| compound | theory | remark | result |
|---|---|---|---|
| Sn_ad on free-standing ML 2H-WS2 | r2SCAN+rVV10 | not checked against measurements | E_f (q = 0) vs. α-Sn 2.44 eV |
| Bi substitutional at the Mo site of freestanding single-layer 2H-MoS2 | rev-vdW-DF2 | a lower bound, as the guest's own compounds aren't counted; not checked against measurements | E_f(q = 0), Mo-rich, μ_Bi = μ(solid Bi) 6.24 eV; E_f(q = 0), S-rich, μ_Bi = μ(solid Bi) 3.56 eV |
| N_ad on free-standing ML 2H-MoSe2 | r2SCAN+rVV10 | the same atoms are lower as another defect; not checked against measurements | formation enthalpy of the neutral defect with respect to N2(g) 4.34 eV |
| Sb substitutional at the Ga site of freestanding single-layer GaSe | HSE06 hybrid DFT | not checked against measurements | E_f^0 referenced to solid antimony and solid gallium 2.54 eV |
| N on Se's site in free-standing monolayer WSe2 (2H) under 4% biaxial tension | rev-vdW-DF2 | not checked against measurements | E^f[D^0] with N2 gas and solid Se as reservoirs 1.37 eV |
| adatom of S on the S face on free-standing monolayer MoSSe (Janus 2H) | r2SCAN+rVV10 | not checked against measurements | E_f (q = 0) vs. α-S 1.04 eV |
| Sn substitutional at the Te site of freestanding single-layer 2H-MoTe2 | r2SCAN+rVV10 | a lower bound, as the guest's own compounds aren't counted; not checked against measurements | Mo-rich formation energy for charge state q = 0, with tin supplied from α-Sn 1.83 eV; Te-rich formation energy for charge state q = 0, with tin supplied from α-Sn 2.16 eV |
| N on S's site in free-standing monolayer 1T-SnS2 | HSE06 hybrid DFT | not checked against measurements | formation energy of the neutral defect, referenced to N2 gas and α-S 3.00 eV |